DFT results

rev-vdW-DF2 run on α-cristobalite SiO2(101) with 4.9 single silanols per nm², band of the symmetric C-H stretch of CH3 bonded to O (one mode per cell) at the reacting site after the step O-HfCl3* + MeOH → O-HfCl2(OMe)* + HCl (earlier: HfCl4 binds at O-H and loses Cl as HCl), 1.6 nm² cell (remark: the product may have lower forms) finished: bond length averaged over the stretching bonds = 1.103 Å